r²SCAN-L run on La3Al4Si6 in No. 164 finished: near-Fermi-level density of states (DOS, window half-width ≈ 0.4 eV) = 0.351 states/eV per atom